formula	case	theory	remark	result
bare Cu(111)	O atom (in H3OSi; bonded to H and Si) of reacted SiH3(OH) (split into H3OSi (on Cu) and H (on Cu)), coverage 1.14 per nm²	r2SCAN ΔSCF on r2SCAN+rVV10 geometries	its lab check passed, but had no case like this; other products may be lower	EB(O 1s) (EF = 0, calibrated to one experimental line) 531.42 eV
amorphous HfO2 bearing 6.7 fluorine atoms per square nanometer	surface O atom (bonded to 3 Hf, and to Al of the adsorbate; 3.1 Å below the adsorbate-free surface's top heavy atom) beside intact adsorbed AlEt3, θ = 0.84 nm⁻²	r2SCAN ΔSCF on r2SCAN+rVV10 geometries	its lab check passed, but had no case like this; one small patch, and a learned potential made the glass; the surface is metastable, as it has a lower form	binding energy Eb of the oxygen 1s level with respect to the vacuum level of the surface without adsorbates (calibrated to one measured line) 536.49 eV; O 1s chemical shift referenced to the substrate's own O 1s line 0.86 eV; ΔBE_initial(O 1s) vs. substrate peak 0.72 eV; final-state contribution to the O 1s core-level shift relative to the substrate peak 0.14 eV
hydroxyl-covered α-Al2O3(0001) bearing 5.1 bridging and 5.1 terminal OH per nm²	O atom (bonded to H and C, and to Al of the surface; donating an H bond to O) of intact adsorbed EtOH, θ = 0.73 nm⁻²	HSE06 ΔSCF on r2SCAN+rVV10 geometries	a bond of the surface opens	binding energy Eb of the oxygen 1s level with respect to the vacuum level of the surface without adsorbates (calibrated to one measured line) 539.98 eV; O 1s chemical shift referenced to the substrate's own O 1s line 3.49 eV
germanium (100) surface (2×1) whose dimers each carry one hydrogen atom and one OH group, with all the groups on the same side of the row	surface O atom (bonded to Ge, and to Al of the adsorbate; 0.1 Å above the adsorbate-free surface's top heavy atom) beside the adsorbed product of the step O-H* + AlCl3 → O-AlCl2* + HCl, θ = 0.78 nm⁻²	HSE06 ΔSCF on r2SCAN+rVV10 geometries	its lab check passed, but had no case like this; the product may have lower forms	binding energy Eb of the oxygen 1s level with respect to the vacuum level of the surface without adsorbates (calibrated to one measured line) 534.62 eV
OH-terminated AlN(0001) with H2O replacing OH on one in four of the top Al atoms	surface O atom (bonded to 2 H and Al; donating an H bond to F, donating an H bond to O; level with the adsorbate-free surface's top heavy atom) beside reacted HF (split into F (with no bond to the surface) and H (on O)), θ = 1.00 nm⁻²	PBEsol ΔSCF on r2SCAN+rVV10 geometries	its lab check passed, but had no case like this; the slab has an unscreened polarization field; the surface is metastable, as it has a lower form; the slab's own field lowers the top's lines by roughly 0.55 eV against the substrate's; other products may be lower	binding energy Eb of the oxygen 1s level with respect to the vacuum level of the surface without adsorbates (calibrated to one measured line) 537.55 eV
pristine hexagonal La2O3(0001)	surface O atom (bonded to 4 La; 1.3 Å below the adsorbate-free surface's top heavy atom; one of 2 alike) beside reacted Si2Cl6 (split into Cl4Si2 (on La and O) and 2 × Cl (on La)), θ = 0.83 nm⁻²	r2SCAN ΔSCF on r2SCAN+rVV10 geometries	its lab check passed, but had no case like this; other products may be lower; a little less sure, as it converged slowly	binding energy Eb of the oxygen 1s level with respect to the vacuum level of the surface without adsorbates (calibrated to one measured line) 532.91 eV
(2×1)-reconstructed Si(100) surface with each dimer atom capped by one F	O atom (in C2H5O; bonded to C, and to Si of the surface) of reacted Si(OEt)4 (split into C6H15FO3Si (with F from the slab, with no bond to the surface) and C2H5O (on Si)), θ = 0.85 nm⁻²	r2SCAN ΔSCF on r2SCAN+rVV10 geometries	its lab check passed, but had no case like this; other products may be lower	binding energy Eb of the oxygen 1s level with respect to the vacuum level of the surface without adsorbates (calibrated to one measured line) 537.30 eV
α-cristobalite SiO2(101) with 4.9 single silanols per nm²	surface O atom (bonded to Si, and to Hf of the adsorbate; 0.3 Å below the adsorbate-free surface's top heavy atom) beside the adsorbed product of the step O-Hf(NEt2)3* + H → O-Hf(NEt2)2* + HNEt2 (earlier: Hf(NEt2)4 binds at O-H and loses NEt2 as HNEt2), coverage 0.61 per nm²	PBEsol ΔSCF on r2SCAN+rVV10 geometries	its lab check passed, but had no case like this; the product may have lower forms	binding energy Eb of the oxygen 1s level with respect to the vacuum level of the surface without adsorbates (calibrated to one measured line) 536.41 eV; O 1s chemical shift referenced to the substrate's own O 1s line -1.53 eV
hydroxylated anatase TiO2(001) surface (4.7 terminal OH/nm²)	surface O atom (bonded to Ti; accepting an H bond from N, accepting 2 H bonds from O; 0.2 Å below the adsorbate-free surface's top heavy atom) beside reacted HNMe2 (turned into C2H8N (with H from the slab, with no bond to the surface)), θ = 0.78 nm⁻²	r2SCAN ΔSCF on r2SCAN+rVV10 geometries	the real surface's full reconstruction is left out; other products may be lower	binding energy Eb of the oxygen 1s level with respect to the vacuum level of the surface without adsorbates (calibrated to one measured line) 535.31 eV; O 1s chemical shift referenced to the substrate's own O 1s line -0.34 eV; ΔBE_initial(O 1s) vs. substrate peak -0.67 eV; final-state contribution to the O 1s core-level shift relative to the substrate peak 0.33 eV
hydroxylated monoclinic ZrO2(-111), with 4.5 bridging OH per nm²	surface O atom (bonded to Zr, and to Hf of the adsorbate; accepting an H bond from O; 0.4 Å above the adsorbate-free surface's top heavy atom) beside the adsorbed product of the step O-Hf(NMe2)3* + H2O → O-Hf(NMe2)2(OH)* + HNMe2 (earlier: Hf(NMe2)4 binds at O-H and loses NMe2 as HNMe2), coverage 0.75 per nm²	HSE06 ΔSCF on r2SCAN+rVV10 geometries	its lab check passed, but had no case like this; the product may have lower forms	binding energy Eb of the oxygen 1s level with respect to the vacuum level of the surface without adsorbates (calibrated to one measured line) 534.56 eV; O 1s chemical shift referenced to the substrate's own O 1s line -0.07 eV
clean Cu2O(111) surface	surface O atom (bonded to 3 Cu, and to C of the adsorbate; 0.2 Å below the adsorbate-free surface's top heavy atom) beside intact adsorbed hexafluoroacetylacetone (enol), θ = 0.81 nm⁻²	r2SCAN ΔSCF on r2SCAN+rVV10 geometries	its lab check passed, but had no case like this; another termination may be more stable; the surface is metastable, as it has a lower form; includes a rearrangement of the slab; at best metastable, as a reacted form is lower	binding energy Eb of the oxygen 1s level with respect to the vacuum level of the surface without adsorbates (calibrated to one measured line) 537.24 eV; O 1s chemical shift referenced to the substrate's own O 1s line 1.51 eV; ΔBE_initial(O 1s) vs. substrate peak 0.87 eV; final-state contribution to the O 1s core-level shift relative to the substrate peak 0.64 eV
OH-terminated GaN(0001) with H2O replacing OH on one in four of the top Ga atoms	surface O atom (bonded to H and Ga; accepting an H bond from O, donating an H bond to O; 0.1 Å below the adsorbate-free surface's top heavy atom; one of 2 alike) beside the adsorbed product of the step O-H* + ZnEt2 → O-ZnEt* + C2H6, θ = 0.95 nm⁻²	PBEsol ΔSCF on r2SCAN+rVV10 geometries	its lab check passed, but had no case like this; the slab has an unscreened polarization field; the surface is metastable, as it has a lower form; the slab's own field lowers the top's lines by roughly 0.2 eV against the substrate's; the product may have lower forms	binding energy Eb of the oxygen 1s level with respect to the vacuum level of the surface without adsorbates (calibrated to one measured line) 536.41 eV